First-principles data

InGaZnO4 in the amorphous phase, Zn atom (bonded to 3 O; to 4 O without the defect; 1.90 Å from the defect) at an O vacancy (charge 0; the missing O was bonded to 1 In, 1 Ga and 1 Zn; nearest metals In at 1.8 Å, Zn at 1.9 Å, Ga at 2.3 Å, In at 2.9 Å and In at 3.5 Å)
functional: LAK on r2SCAN geometries
remark: such values missed their lab check; a learned potential made the glass
QCC C_Q for Zn-67: 26.8 MHz